{"formula": "wurtzite AlN doped with Mg on 6.25% of cation sites and charge-compensated by vacancies on 2.08% of the N sites", "case": "stress-free, Al45Mg3N47 SQS supercell, one configuration", "xc": "DFT-PBEsol", "remark": "not checked against measurements", "cell parameter a [Å]": 3.138, "unit-cell edge c [Å]": 4.999}
{"formula": "insertion reaction Ti(CH3)Cl3 + SiH2 → Ti(SiH2CH3)Cl3 in the gas phase", "xc": "transition-state theory with Eckart tunneling on ωB97M-V//ωB97X-D3(BJ)", "remark": "this method missed its lab check on rates; overstated, as the saddle lies below the reactants; may be far slower at low pressure", "base-10 logarithm of the limiting high-pressure rate constant k_∞ in cm³ molecule⁻¹ s⁻¹ at 100 °C": -13.1, "base-10 logarithm of the limiting high-pressure rate constant k_∞ in cm³ molecule⁻¹ s⁻¹ at 200 °C": -13.1, "base-10 logarithm of the limiting high-pressure rate constant k_∞ in cm³ molecule⁻¹ s⁻¹ at 300 °C": -13.1, "base-10 logarithm of the limiting high-pressure rate constant k_∞ in cm³ molecule⁻¹ s⁻¹ at 400 °C": -13.0}
{"formula": "amorphous InGaZnO4 (cooled at 3 K/ps)", "case": "O atom (bonded to 1 In, 1 Ga and 1 Zn at 1.82 to 2.01 Å), defect-free, quenched sample 8", "xc": "DFT-r2SCAN", "remark": "such values missed their lab check; a learned potential made the glass", "¹⁷O C_Q [MHz]": 5.74, "asymmetry η_Q of the quadrupole coupling tensor": 0.33}
{"formula": "CH3N(C)CH3 adsorbate on Ru(0001)", "xc": "rev-vdW-DF2", "net QTAIM charge on the adsorbate [e]": -0.35, "ΔWF on adsorption, 1.02 nm² per adsorbate [eV]": -1.01, "maximum harmonic vibrational wavenumber of the adsorbate [cm⁻¹]": 3024}
{"formula": "bare Cu(111)", "case": "ordered monolayer of the carboxylic acid C7HF5O2 (R-COOH → RCOO* + ½ H2, R = pentafluorophenyl), 3.64 molecules per nm², 2 per cell", "xc": "rev-vdW-DF2", "remark": "this kind of calculation missed its lab check", "z_max(molecules) − z_max(uncoated surface), excluding H atoms [Å]": 7.9}
{"formula": "AlMe3 adsorbed on amorphous SiO2 with 4.1 F per nm²", "case": "coverage 0.69 per nm², intact", "xc": "RPBE-D3//r²SCAN+rVV10", "remark": "not checked against measurements; one small patch, and a learned potential made the glass; the surface is metastable, as it has a lower form; at best metastable, as a reacted form is lower in r2SCAN+rVV10", "adsorption energy with respect to half a free trimethylaluminium dimer [eV]": -0.02}
{"formula": "elementary step CNC* + * → CN* + C* on Co(0001)", "xc": "rev-vdW-DF2", "r(N···C) of the scissile bond in the transition structure [Å]": 1.82, "imaginary frequency of the transition state (magnitude, rigid slab) [cm⁻¹]": 367, "net Bader charge of the adsorbate at the transition state [e]": -1.10, "ZPE(TS) − ZPE(reactant state) [eV]": -0.04}
{"formula": "gaseous SiPh(OMe)2", "case": "name: dimethoxo(phenyl)silicon", "xc": "ωB97M-V without VV10//ωB97X-D3(BJ)", "remark": "not checked against measurements", "static isotropic electronic polarizability α_iso [Å^3]": 20.4}
{"formula": "gaseous SiCl3(O2CH)", "case": "name: trichloro(formato)silane", "xc": "ωB97X-D3(BJ)", "central atom–ligand distance d(Si–Cl) [Å]": 2.015, "shortest center-to-ligand Si-O distance [Å]": 1.657, "maximum Si–O distance (central atom to ligand) [Å]": 2.962, "minimum bond angle θ(Cl–Si–Cl) [deg]": 110, "maximum Cl-Si-Cl angle [deg]": 111, "narrowest Cl–Si–O angle [deg]": 84}
{"formula": "gaseous MnS⁺", "case": "quintet, cation of: manganese monosulfide", "xc": "ωB97M-V//ωB97X-D3(BJ)", "remark": "spin-contaminated", "electronic energy of the septet state with respect to the quintet state [eV]": 0.33}
{"formula": "Be,O-codoped wurtzite AlN with 8.33% of the cation sites occupied by Be and 8.33% of the anion sites by O", "case": "stress-free, Al44Be4N44O4 SQS supercell, one configuration", "xc": "DFT (LDA)", "remark": "the same calculation in r2SCAN+rVV10 missed its lab check", "piezoelectric coupling coefficient k_t^2 [%]": 9.6}
{"formula": "Si(110) covered with hydrogen except at the reacting site", "case": "band of the bend of SiH bonded to three Si (4 modes per cell) at the reacting site before the step SiH2Cl2(g) → SiHCl2* + H* (at two bonded surface atoms (bare Si and bare Si)), supercell cross-section 1.3 nm²", "xc": "r²SCAN+rVV10", "intensity-weighted average harmonic wavenumber [cm⁻¹]": 634, "harmonic band position after H → D exchange [cm⁻¹]": 471}
{"formula": "gaseous Mo(PhEt)(CO)⁻", "case": "doublet, anion of: carbonyl(ethylbenzene)molybdenum", "xc": "ωB97M-V//ωB97X-D3(BJ)", "E_el(quartet) − E_el(doublet) [eV]": 0.20}
{"formula": "Br⁻ + HfBr⁺ ion-pair channel of gas-phase HfBr2 under electron impact", "xc": "B2GP-PLYP-D3(BJ)//ωB97X-D3(BJ)", "remark": "not checked against measurements", "thermodynamic threshold energy at 0 K [eV]": 8.29}
{"formula": "gaseous TeO2Cl", "case": "name: chlorodioxotellurium", "xc": "ωB97M-V//ωB97X-D3(BJ)", "energy change on relaxation and rearrangement of the cation after vertical ionization [eV]": -1.29, "energy change of the anion on relaxation from the neutral geometry [eV]": -0.38}
{"formula": "surface decomposition of CH2CH* to CH2C* + H* on the Al termination of RuAl(100)", "xc": "RPBE//rev-vdW-DF2", "remark": "not checked against measurements", "energy of reaction with all species adsorbed separately [eV]": 0.94}
{"formula": "gaseous HfH2F⁺", "case": "singlet, cation of: fluorodihydridohafnium", "xc": "ωB97X-D3(BJ)", "zero-point energy [eV]": 0.378}
{"formula": "monoclinic ZrO2", "sg": "P2_1/c, no. 14", "case": "V_O–C_O center, ground-state configuration in each charge state", "xc": "DFT-r2SCAN", "remark": "the supercell may bias an open shell's anisotropy; not checked against measurements", "strain derivative of the defect formation energy, dE_f/dε, for biaxial tension in the (001) plane, q = -1, E_F at the VBM [meV/%]": -78, "slope of defect formation energy vs. tensile strain, uniaxial stress along [100], charge -1, Fermi level at the valence band edge [meV/%]": -81}
{"formula": "the gas-phase dissociative electron attachment e⁻ + SnF3Cl → SnF3 + Cl⁻", "xc": "B2GP-PLYP-D3(BJ)//ωB97X-D3(BJ)", "remark": "not checked against measurements", "thermodynamic threshold energy at 0 K [eV]": 0.00}
{"formula": "isolated Sb atom on a suspended pristine InSe monolayer", "xc": "HSE06+rVV10 on r²SCAN+rVV10 geometries", "remark": "not checked against measurements; assumes that the spin changes freely", "penetration barrier through the sheet from the landing site [eV]": 1.01}
{"formula": "amorphous Al2O3 with 7.2 OH per nm²", "case": "reaction O-H* + MoO2Cl2 → O-MoO2Cl* + HCl at a full inhibitor layer of 2,2,6,6-tetramethyl-3,5-heptanedione (enol) (bound by Hthd + OH* → C11H19O2* + H2O; 1.8 per nm²), less one molecule per cell,, 1.11 nm² cell, gas at 10 Pa", "xc": "transition-state theory on HSE06-D3(BJ)//r²SCAN+rVV10", "remark": "not checked against measurements; one patch of a glass that a learned potential made; the slab has a lower form; with estimated vibrations", "k_B T² d ln k/dT for the reaction from the adsorbed state at 400 °C [eV]": 0.74, "log10(k/s⁻¹) from the adsorbed state at 400 °C": 7.7, "log10 of the rate constant of the reverse reaction in s⁻¹ at 400 °C": 10.1, "−k_B d ln k_des/d(1/T) of the gaseous product at 400 °C [eV]": 0.40, "log10 of the desorption rate constant of the gaseous product in s⁻¹ at 400 °C": 12.5, "log10 of the reaction probability at 400 °C": 0.0}
{"formula": "P21/c monoclinic phase of HfO2 with La dopants at 6.25% of cation sites and charge-neutralizing O vacancies at 1.56% of sites", "case": "coherent with the (001) plane of the polar phase at +3% biaxial strain, in its own most stable orientation, one SQS supercell (Hf30La2O63)", "xc": "r²SCAN+rVV10", "remark": "not checked against measurements", "mean static relative permittivity at constant strain": 18.9, "low-frequency clamped dielectric constant normal to the film, long and twofold axes in-plane": 20.9, "one third of the trace of the optical dielectric tensor": 4.54, "lowest eigenvalue of the clamped static dielectric tensor": 16.1, "intermediate principal component of the static permittivity tensor (clamped)": 19.4, "greatest principal value of the static relative permittivity tensor at zero strain change": 21.1}
{"formula": "O interstitial in amorphous In-Ga-Zn-O (In:Ga:Zn = 2:3:1)", "case": "at a site where it rests at charge 0 as a peroxide ion, with O bonded to Ga at 2.06 Å, Ga at 2.24 Å, In at 2.28 Å, and O bonded to In at 2.19 Å, In at 2.45 Å", "xc": "DFT-r2SCAN", "remark": "a learned potential made the glass; not checked against measurements, and a related check on crystals missed; a single hole may be bound too weakly; one site in one model", "correlation energy U including structural relaxation [eV]": -0.44}
{"formula": "gas-phase dissociative electron attachment e⁻ + AlMeEt → AlMe + C2H5⁻", "xc": "B2GP-PLYP-D3(BJ)//ωB97X-D3(BJ)", "remark": "not checked against measurements", "thermodynamic threshold energy at 0 K [eV]": 1.97}
{"formula": "t-phase ZrO2 (P42/nmc) with 6.25% Er (cation-site basis) and 1.56% compensating O vacancies (O-site basis)", "case": "coherent with the (111) plane of the polar phase at -2% biaxial strain, in its own most stable orientation, one SQS supercell (Zr30Er2O63)", "xc": "r²SCAN+rVV10", "cell volume per cation [Å^3]": 33.47, "average biaxial film stress σ_f (compressive negative) [GPa]": -3.2}
{"formula": "AlN in the flat-layer P6_3/mmc-type hexagonal structure (planarity imposed), with Mg on 16.7% and Ta on 8.33% of cation sites", "case": "in-plane lattice fixed to that of wurtzite (0001) at -3% biaxial strain, one Al36Mg8Ta4N48 special quasirandom structure", "xc": "DFT-r2SCAN", "remark": "not checked against measurements", "energy difference from the wurtzite film, E − E_film(wurtzite) [meV per formula unit]": 566.0}
{"formula": "Cr-doped layered hexagonal AlN (25% of cation sites, layers held flat)", "case": "stress-free, Al36Cr12N48 SQS supercell, one configuration", "xc": "DFT (LDA)", "remark": "not checked against measurements; an electronic state is unsure", "cell parameter a [Å]": 3.305, "unit-cell edge c [Å]": 4.051}
{"formula": "reaction Mo((CH3)3CN)2Cl2* + B* → Mo((CH3)3CN)2Cl* + BCl* on Mo(110)", "xc": "harmonic transition-state theory on optB88-vdW//rev-vdW-DF2", "remark": "the same calculation in rev-vdW-DF2 missed its lab check on barriers; the barrier may be far too high, as the path may not begin at the reactant's lowest pose", "log₁₀(k_1/s⁻¹), forward step, per site with θ = 1 for each adsorbed reactant, T = 200 °C": 0.2, "log₁₀(k_1/s⁻¹), forward step, per site with θ = 1 for each adsorbed reactant, T = 300 °C": 2.3, "log₁₀(k_1/s⁻¹), forward step, per site with θ = 1 for each adsorbed reactant, T = 400 °C": 3.9, "log10 of the reverse rate coefficient in s⁻¹ per surface site at 300 °C, for unit coverages of the reacting species": 6.3}
{"formula": "cubic Y2O3", "sg": "Ia-3, no. 206", "case": "O_i–H_i center, charge -1, atom: Y with 1 H at 2.12 Å and 7 O at 2.28 to 2.42 Å, 2.1 Å from the defect", "xc": "HSE06 ΔSCF on r²SCAN geometries", "remark": "such values missed their lab check, which had only other elements", "yttrium 3d core-electron binding energy minus its value at the same site in the defect-free lattice [eV]": -0.23, "Y 3d core-level shift with respect to the site-averaged pristine bulk value [eV]": -0.26}
{"formula": "rutile TiO2", "sg": "P4_2/mnm, no. 136", "case": "Cu_Ti, charge -2, spin 1/2, about C2h symmetry, nucleus: Cu with 6 O at 1.97 to 2.10 Å, part of the defect and with the most spin", "xc": "r²SCAN on HSE06 geometries", "remark": "transition-metal guests' couplings missed their lab check; the orbital term is left out, and may be large", "b(⁶³Cu) in A∥ = a + 2b [MHz]": 247}
{"formula": "ScAl7N8", "sg": "Cm, no. 8", "case": "Na_i, ordered phase of the alloy", "xc": "r²SCAN with HSE06 band edges + a polaron self-interaction correction", "remark": "a lower state may be missing; such peaks were too low in GaN", "peak emission energy E_em for hole capture at charge 0 (if radiative) [eV]": 4.16}
{"formula": "Hf0.5Zr0.5O2 (polar orthorhombic Pca2₁) doped with La on 18.8% of the cation sublattice and charge-balanced by vacancies on 4.69% of O sites", "case": "fully relaxed, one Hf13Zr13La6O61 special quasirandom structure (SQS), single-domain, x_1 along the long axis and x_3 along P, with P referenced to fluorite", "xc": "r²SCAN+rVV10", "remark": "not checked against measurements; the polar phase is strongly distorted", "C44 [GPa]": 73, "C55 [GPa]": 57, "C66 [GPa]": 81}